AgCuSb (space group F-43m) by BEEF-vdW => density of states N(E) averaged over approximately E_F ± 0.2 eV 0.366 states/eV per atom, ⟨v_F⟩ 9.298 10⁵ m/s
CuAgBa2 (space group R3m, #160), (11-20)-plane biaxial strain: -3%, cell clamped out of plane by DFT-PBEsol => density of states N(E) averaged over approximately E_F ± 0.2 eV 0.658 states/eV per atom, ⟨v_F⟩ 3.828 10⁵ m/s, E(ε) − E(0) 9.037 meV/atom, mean in-plane stress σ_∥ (positive = tensile) -1.395 GPa
Rh3CuNi4 (space group P4/mmm), on the lattice of Rh3CuAl4 by rev-vdW-DF2 => density of states N(E) averaged over approximately E_F ± 0.2 eV 1.833 states/eV per atom, spin polarization around the Fermi energy -8.04 %, maximum local spin moment 0.450 Bohr magnetons
NiV2 (space group P-3m1, #164) by hybrid DFT (HSE06) => density of states N(E) averaged over approximately E_F ± 0.2 eV 0.677 states/eV per atom, VRH shear modulus G 50.35 GPa, Young's modulus E in the Hill approximation 140.0 GPa, stiffness matrix element C11 300.5 GPa, stiffness matrix element C12 197.2 GPa, stiffness matrix element C13 147.3 GPa
Y2TeSe (space group P4mm), on the lattice of In2TeSe by DFT (LDA) => density of states N(E) averaged over approximately E_F ± 0.2 eV 0.605 states/eV per atom, ⟨v_F⟩ 5.338 10⁵ m/s
AuPd2V (space group P4/mmm, #123) by BLYP => density of states N(E) averaged over approximately E_F ± 0.2 eV 0.934 states/eV per atom, ⟨v_F⟩ 3.836 10⁵ m/s
TiCu2 (space group Cmcm) by DFT (r2SCAN) => density of states N(E) averaged over approximately E_F ± 0.2 eV 0.505 states/eV per atom
AlPt2Sr2 (space group Immm, #71) by rev-vdW-DF2 => density of states N(E) averaged over approximately E_F ± 0.2 eV 0.449 states/eV per atom
GeTe3 (space group P4/mmm, #123) by SCAN (remark: doubtful) => density of states N(E) averaged over approximately E_F ± 0.2 eV 0.389 states/eV per atom, ⟨v_F⟩ 11.18 10⁵ m/s
GaInSbP (space group P4/nmm, #129), lattice parameters set to InGaSbAs values by DFT-PBEsol (remark: doubtful) => density of states N(E) averaged over approximately E_F ± 0.2 eV 0.341 states/eV per atom
Er3InO (space group Pm-3m) by LDA (VWN) => density of states N(E) averaged over approximately E_F ± 0.2 eV 7.059 states/eV per atom, spin polarization around the Fermi energy -97.70 %, maximum local spin moment 2.378 Bohr magnetons
Ga2PdV (space group P4/mmm, #123), lattice parameters set to VNiGa2 values by r2SCAN-L => density of states N(E) averaged over approximately E_F ± 0.2 eV 0.515 states/eV per atom, ⟨v_F⟩ 3.848 10⁵ m/s
1T-TaS2 (space group P-3m1), +2.4% biaxial strain in the (0001) plane, other dimensions held by DFT (r2SCAN) => density of states N(E) averaged over approximately E_F ± 0.2 eV 0.623 states/eV per atom, ⟨v_F⟩ 4.538 10⁵ m/s
VCsS2 (space group C2/c, #15), lattice parameters set to CsVSe2 values by PBEsol+SOC => density of states N(E) averaged over approximately E_F ± 0.2 eV 0.669 states/eV per atom, maximum local spin moment 0.696 Bohr magnetons, maximum absolute site-resolved orbital moment m_orb 0.005 Bohr magnetons
GaRhMg (space group P-62m, #189) by DFT-PBEsol => density of states N(E) averaged over approximately E_F ± 0.2 eV 0.372 states/eV per atom
NiCrBaAs2 (space group I-4m2, #119), under biaxial strain of +1.2% in the (100) plane by DFT-PBEsol => density of states N(E) averaged over approximately E_F ± 0.2 eV 0.521 states/eV per atom, spin polarization around the Fermi energy 55.42 %, maximum local spin moment 2.091 Bohr magnetons, E(ε) − E(0) 2.418 meV/atom, mean in-plane stress σ_∥ (positive = tensile) 1.608 GPa
MoTi2S5Se (space group P3m1, #156) by GFN1-xTB (tight binding) (remark: doubtful: it relaxed to a cell whose proportions differ from the given one's by over 8%) => density of states N(E) averaged over approximately E_F ± 0.2 eV 0.986 states/eV per atom, VRH shear modulus G 16.56 GPa, Young's modulus E in the Hill approximation 44.06 GPa, stiffness matrix element C11 98.01 GPa, stiffness matrix element C12 23.13 GPa, stiffness matrix element C13 20.36 GPa
Pb4Sb2O (space group I4/mmm, #139) by hybrid DFT (HSE06) => density of states N(E) averaged over approximately E_F ± 0.2 eV 0.071 states/eV per atom
ScAg2Ge (space group P4/mmm, #123) by DFT-PBEsol => density of states N(E) averaged over approximately E_F ± 0.2 eV 0.575 states/eV per atom, VRH shear modulus G 33.66 GPa, Young's modulus E in the Hill approximation 90.82 GPa, stiffness matrix element C11 134.9 GPa, stiffness matrix element C12 105.2 GPa, stiffness matrix element C13 78.63 GPa
InNi6Ta (space group P4/mmm, #123) by DFT (LDA) => density of states N(E) averaged over approximately E_F ± 0.2 eV 0.177 states/eV per atom
WTi (space group Amm2, #38) by DFT (LDA) => density of states N(E) averaged over approximately E_F ± 0.2 eV 1.186 states/eV per atom
AgAuZr4 (space group P4/mmm, #123) by DFT (r2SCAN) => density of states N(E) averaged over approximately E_F ± 0.2 eV 0.488 states/eV per atom, polarization-averaged intraband plasma energy 3.525 eV, unscreened plasma energy in the basal plane 3.526 eV, Drude plasma energy ħω_p along the c axis 3.521 eV, direction-averaged resistivity scaling figure of merit (ρ_0λ) 19.94 10⁻¹⁶ Ω m², basal-plane ρλ 19.80 10⁻¹⁶ Ω m²
FeNi5 (space group P-62m) by hybrid DFT (HSE06) => density of states N(E) averaged over approximately E_F ± 0.2 eV 0.282 states/eV per atom, spin polarization around the Fermi energy -18.76 %, maximum local spin moment 3.531 Bohr magnetons
Pd2Nb5Hf (space group Immm, #71), under biaxial strain of -1% in the (100) plane by hybrid DFT (HSE06) => density of states N(E) averaged over approximately E_F ± 0.2 eV 0.775 states/eV per atom, E(ε) − E(0) 1.130 meV/atom, mean in-plane stress σ_∥ (positive = tensile) -0.841 GPa